Calculations on C2/c Y2GeO5(10-1) on Pnma Ca2GeO4(101) with r2SCAN+rVV10 with HSE06 band edges yield a band offset VBM(Y₂GeO₅) − VBM(Ca₂GeO₄) of 0.442 eV and a band offset CBM(Y₂GeO₅) − CBM(Ca₂GeO₄) of 0.851 eV.
With r2SCAN+rVV10 with HSE06 band edges, we obtain for the TeO₂(110)/Bi₂Te₂Se(0001) heterointerface a band offset VBM(TeO₂) − VBM(Bi₂Te₂Se) of -0.771 eV and a band offset CBM(TeO₂) − CBM(Bi₂Te₂Se) of 3.06 eV.
Calculations on the BaB₂Se₆(001)/InP(100) heterointerface with r2SCAN+rVV10 with HSE06 band edges yield a band offset VBM(BaB₂Se₆) − VBM(InP) of -1.32 eV and a band offset CBM(BaB₂Se₆) − CBM(InP) of -0.113 eV.
Calculations on Cmce P(010) on F-43m GaAs(110) with r2SCAN+rVV10 with HSE06 band edges yield a band offset VBM(P) − VBM(GaAs) of 0.568 eV and a band offset CBM(P) − CBM(GaAs) of -0.345 eV.
Calculations on the Si₂CN₄(100)/ferroelectric orthorhombic HfO₂(110) heterointerface with r2SCAN+rVV10 with HSE06 band edges yield a band offset VBM(Si₂CN₄) − VBM(HfO₂) of 0.942 eV and a band offset CBM(Si₂CN₄) − CBM(HfO₂) of 0.670 eV.
With r2SCAN+rVV10 with HSE06 band edges, we obtain for the AgGaTe₂(101)/Bi₂Te₃(0001) heterointerface a band offset VBM(AgGaTe₂) − VBM(Bi₂Te₃) of 0.411 eV and a band offset CBM(AgGaTe₂) − CBM(Bi₂Te₃) of 1.21 eV.
With r2SCAN+rVV10 with HSE06 band edges, we obtain for the NiPS₃(001)/ZnO(112̄0) heterointerface a band offset VBM(NiPS₃) − VBM(ZnO) of -0.0816 eV and a band offset CBM(NiPS₃) − CBM(ZnO) of 0.390 eV.
Calculations on the Rb₂PtS₂(001)/Y₃GaO₆(110) heterointerface with r2SCAN+rVV10 with HSE06 band edges yield a band offset VBM(Rb₂PtS₂) − VBM(Y₃GaO₆) of 2.38 eV and a band offset CBM(Rb₂PtS₂) − CBM(Y₃GaO₆) of -0.644 eV.
Calculations on the CaF₂(110)/tetragonal BaTiO₃(100) heterointerface, fit 2 with r2SCAN+rVV10 with HSE06 band edges yield a band offset VBM(CaF₂) − VBM(BaTiO₃) of -2.48 eV and a band offset CBM(CaF₂) − CBM(BaTiO₃) of 3.72 eV.
Calculations on P-3m1 La2O3(0001) on I4/mmm Sr4As2O(001) with r2SCAN+rVV10 with HSE06 band edges yield a band offset VBM(La₂O₃) − VBM(Sr₄As₂O) of -2.75 eV and a band offset CBM(La₂O₃) − CBM(Sr₄As₂O) of 0.778 eV.
With r2SCAN+rVV10 with HSE06 band edges, we obtain for Ia-3 Ho2O3(110) on R-3m RbDyO2(10-14) (remark: 4f levels left out) a band offset VBM(Ho₂O₃) − VBM(RbDyO₂) of -0.191 eV and a band offset CBM(Ho₂O₃) − CBM(RbDyO₂) of 0.309 eV.
Calculations on the AlAs(110)/CuInS₂(110) heterointerface, fit 3 with r2SCAN+rVV10 with HSE06 band edges yield a band offset VBM(AlAs) − VBM(CuInS₂) of 0.0914 eV and a band offset CBM(AlAs) − CBM(CuInS₂) of 0.883 eV.